DFT results

crystal  system  method  remark  result
amorphous SiO2 with 4.1 OH per nm²  surface Si atom (bonded to 4 O, and to O of the adsorbate; 1.4 Å below the adsorbate-free surface's top heavy atom) beside intact adsorbed Ti(OMe)4, coverage 0.69 per nm²  HSE06 ΔSCF on r2SCAN+rVV10 geometries  its lab check passed, but had no case like this; one small patch, and a learned potential made the glass; the surface is metastable, as it has a lower form  Si 2p3/2 XPS binding energy referred to the vacuum level of the surface before adsorption and calibrated to a single measured peak 109.13 eV; ΔBE(Si 2p3/2) vs. the substrate peak 0.22 eV
Si(100)-(2×1) with two H atoms per dimer, one at each end  surface Si atom (bonded to H and 2 Si, and to Br of the adsorbate; level with the adsorbate-free surface's top heavy atom; one of 2 alike) beside reacted Br2 (split into 2 × Br (on Si)), adsorption density 0.85 nm⁻²  r2SCAN ΔSCF on r2SCAN+rVV10 geometries  its lab check passed, but had no case like this; other products may be lower  Si 2p3/2 XPS binding energy referred to the vacuum level of the surface before adsorption and calibrated to a single measured peak 104.82 eV; ΔBE(Si 2p3/2) vs. the substrate peak 0.97 eV; Si 2p3/2 CLS in the initial-state approximation, relative to the substrate peak 0.54 eV; Si 2p3/2 final-state shift vs. the substrate line 0.43 eV
clean NiSi(010) (Pnma setting, b the shortest axis)  surface Si atom (bonded to 4 Ni and Si, and to Cl of the adsorbate; level with the adsorbate-free surface's top heavy atom; one of 2 alike) beside intact adsorbed TiCl4, adsorption density 0.89 nm⁻²  PBEsol ΔSCF on r2SCAN+rVV10 geometries  its lab check passed, but had no case like this; the thin slab distorts; the surface is metastable, as it has a lower form; may be in another magnetic state; at best metastable, as a reacted form is lower  binding energy of the Si 2p3/2 photoemission line (zero at the Fermi level, calibrated using one measured line) 100.04 eV; ΔBE(Si 2p3/2) vs. the substrate peak 0.28 eV
bare β-Si3N4(0001)  surface Si atom (bonded to 3 N, and to S of the adsorbate; 0.3 Å below the adsorbate-free surface's top heavy atom) beside intact adsorbed H2S, coverage 0.67 per nm²  PBEsol ΔSCF on r2SCAN+rVV10 geometries  its lab check passed, but had no case like this; the surface is metastable, as it has a lower form; at best metastable, as a reacted form is lower  Si 2p3/2 XPS binding energy referred to the vacuum level of the surface before adsorption and calibrated to a single measured peak 106.93 eV; ΔBE(Si 2p3/2) vs. the substrate peak 0.21 eV